| compound | case | functional | remark | result |
|---|---|---|---|---|
| H2 adsorbed on Ir(211) precovered with 2.2 (EtCp) per nm² | 1.82 nm² cell | optB88-vdW//rev-vdW-DF2 | the same calculation in rev-vdW-DF2 missed its lab check on clean surfaces | adsorption energy E_ads (negative = bound) -0.09 eV |
| H2O2 adsorbate on chlorinated P2_1/c HfO2(-111), 2.3 terminal and 6.9 bridging Cl nm⁻² | coverage 0.76 per nm², intact | ωB97M-V//r2SCAN+rVV10 | not checked against measurements | adsorption energy (negative if bound) -0.42 eV |
| CH3N(CH3)CH2C(CH3)O on the Al/Ni-terminated (110) surface of NiAl at an initial O coverage of 6.4 atoms nm⁻² | 0.94 nm² cell | r2SCAN+rVV10//rev-vdW-DF2 | the same calculation in rev-vdW-DF2 missed its lab check on clean surfaces; the surface itself rearranges; the layer rearranges into a higher form than its reference, and a lower one may exist; the search may have missed a lower arrangement of the layer | adsorption energy E_ads (negative = bound) -2.19 eV; change in adsorption energy relative to the clean surface (positive = weaker binding) -0.42 eV |
| SF6 on wurtzite ZnO(0001) hydroxylated with 5.6 bridging OH per square nanometre | coverage 0.92 per nm², intact | rev-vdW-DF2//r2SCAN+rVV10 | not checked against measurements; the slab has an unscreened polarization field | adsorption energy (negative if bound) -0.21 eV |